According to HSE06 hybrid DFT, Co_{C} in cubic diamond (carbon) (charge -2, spin 3/2, about Td symmetry, nucleus: C with 4 C at 1.52 to 1.55 Å, 3.92 Å from the atom with the most spin, mean of 12 alike) has a ¹³C hyperfine tensor eigenvalue with the smallest absolute value of 6.80 MHz, a principal ¹³C hyperfine coupling constant of intermediate magnitude of 6.81 MHz, a largest-magnitude principal value of the ¹³C hyperfine tensor of 9.03 MHz and a core polarisation term of the ¹³C isotropic HFCC of -0.47 MHz.